DFT results

With r2SCAN, we obtain for the Sn2Zr4CN(102) surface [Pmma] a surface energy of 1.60 J/m².
With r2SCAN, we obtain for the Rh3Y2Ge(21-31) surface [R-3m] a surface energy of 1.67 J/m².
Calculations on the orthorhombic Zr3N4(101) surface with r²SCAN+D4 yield a surface energy of 1.89 J/m².
Calculations on the MnCuTe4O10(101) surface [P42/nbc] with r²SCAN+U yield a surface energy of 0.66 J/m².
With r2SCAN, we obtain for the (110) surface of NbAl [Cmmm] a surface energy of 2.29 J/m².
With r2SCAN, we obtain for the IrMnO4(310) surface [Cmmm] a surface energy of 1.51 J/m².
Calculations on the Zn4CdO5(530) surface [Cmc21] with r2SCAN yield a surface energy of 1.10 J/m².
With r2SCAN, we obtain for the Ga3Nd(10-10) surface [P63/mmc] a surface energy of 1.00 J/m².
Calculations on the PbPdLa(11-21) surface [P-62m] with r2SCAN yield a surface energy of 0.85 J/m².
Calculations on the CuNi4U(211) surface [F-43m] with r2SCAN yield a surface energy of 2.20 J/m².
With r2SCAN, we obtain for the Hg3Zr5(001) surface [I4/mcm] a surface energy of 1.45 J/m².
With r2SCAN, we obtain for the AlNi2Na(0001) surface [P63/mmc] (ISPIN = 1) a surface energy of 0.57 J/m².
Calculations on the Cu3Ti5(104) surface [P4/mmm] with r2SCAN yield a surface energy of 1.99 J/m².
With r2SCAN, we obtain for the In3LaS6(10-1) surface [P21/m] a surface energy of 0.17 J/m².
With r²SCAN+rVV10, we obtain for the (001) surface of Ag2HgSiSe4 [I-42m] (remark: may be polar) a surface energy of 1.05 J/m².
With r2SCAN, we obtain for the σ-Pt4Ta11(210) surface a surface energy of 2.92 J/m².
With r2SCAN, we obtain for the (101) surface of ZrCrSi [Pnma] a surface energy of 2.12 J/m².
Calculations on the (103) surface of NbNi2B2 [I4/mmm] with r2SCAN yield a surface energy of 2.79 J/m².
With r²SCAN+U, we obtain for the Ni5ZrO10B2(100) surface [Pmc21] a surface energy of 1.16 J/m².
With r²SCAN+rVV10, we obtain for the Cs3P2I9(01-11) surface [P-3m1] a surface energy of 0.24 J/m².
With r2SCAN, we obtain for the (101) surface of Sc6Ni2Ge [Immm] (no spin) a surface energy of 1.36 J/m².
Calculations on the (210) surface of NaMg6GaO8 [P4/mmm] with r2SCAN yield a surface energy of 1.36 J/m².
Calculations on the SnMgN2(110) surface [Pna21] with r²SCAN+rVV10 yield a surface energy of 1.94 J/m².
With r2SCAN, we obtain for the SnNb5(151) surface [Cmmm] a surface energy of 2.11 J/m².
Calculations on the (010) surface of Nd3S2Br5 [Pnma] with r²SCAN+rVV10 yield a surface energy of 0.29 J/m².
With r2SCAN, we obtain for the Cu4KSe2(10-14) surface [R-3m] a surface energy of 0.25 J/m².
With r2SCAN, we obtain for the (110) surface of TiW3 [Immm] a surface energy of 3.43 J/m².
With r2SCAN, we obtain for the FeNaK2O3(201) surface [Cmme] a surface energy of 0.71 J/m².
With r2SCAN, we obtain for the Nb8CuLi3O22(01-1) surface [P1] a surface energy of 0.77 J/m².
With r²SCAN+rVV10, we obtain for the Nb2CuS4(0001) surface [P3m1] a surface energy of 0.20 J/m².
With PBEsol, we obtain for the Zn2IrCa3(100) surface [Pnma] a surface energy of 0.69 J/m².
Calculations on the (101) surface of chalcopyrite ZnSnP2 [I-42d] with r²SCAN+rVV10 yield a surface energy of 0.94 J/m².